Simulation summary

Task: estimate the r2SCAN meta-GGA result for BaTi₂Se₅ [No. 11].
Answer: formation energy per atom -1.58 eV/atom

Task: estimate the r2SCAN meta-GGA result for LiGaAl3As3Se2 [Imm2].
Answer: formation energy per atom -0.83 eV/atom

Task: estimate the r2SCAN meta-GGA result for Ti₄Fe₃CoSb₄ [No. 215].
Answer: formation energy per atom -0.42 eV/atom

Q: What does r2SCAN+rVV10 give for ZnSnSe₂ [No. 156]?
A: The formation energy per atom is -0.62 eV/atom.

Task: estimate the r2SCAN meta-GGA result for Mn4Ni [I4/m].
Answer: formation energy per atom -0.10 eV/atom

Task: estimate the r2SCAN+rVV10 result for K2CaTe2 [Ibam].
Answer: formation energy per atom -1.41 eV/atom

Q: What does r2SCAN meta-GGA give for ThC [C2/m]?
A: The formation energy per atom is -0.43 eV/atom.
Measurements on ThC (cubic, Fm-3m) find a formation enthalpy of -125.5 kJ/mol (298 K).

Task: estimate the r2SCAN+rVV10 result for BaMg₃Cd₂Bi₄ [No. 164].
Answer: formation energy per atom -0.41 eV/atom